DFT results

Formula; System; Method; Remark; Result
gaseous GaH(OH2)⁻; doublet, in loosely held pieces, anion of: aquahydridogallium; ωB97X-D3(BJ); -; "Hirshfeld charge on Ga -0.58 e; Hirshfeld spin on Ga 0.88"
aqueous B(OH)2-NHBH2; before any attack on the bond shown by the dash; ωB97M-V/SMD//B3LYP-D4; -; "WBI of the B–N bond to the leaving group 0.92; IAO partial charge of the central B 0.95 e; IAO partial charge of the leaving nitrogen atom -0.84 e; HOMO energy level (E_HOMO) -11.040 eV; LUMO energy level (E_LUMO, potentially a diffuse state) 0.712 eV"
clean Ru(0001); reaction MoCp2H2 → MoH(C5H5)2* + H* (MoCp2H2 = bis(cyclopentadienyl)dihydridomolybdenum), slab cell with a surface area of 1.01 nm²; RPBE//r²SCAN+rVV10; "r2SCAN+rVV10 missed its lab check on barriers; a higher saddle may lie on the way; a lower path may exist; a structure isn't fully relaxed"; transition-state energy relative to the separated reactants -0.01 eV
MoCl4 adsorbed on Mo(110) precovered with 3.6 C2H5 per nm²; 1.12 nm² cell; optB88-vdW//rev-vdW-DF2; "the same calculation in rev-vdW-DF2 missed its lab check on clean surfaces; it may split as it lands; an adsorbed state may be short-lived"; change in adsorbate binding energy from the clean surface (positive = weakened, negative = strengthened) 1.00 eV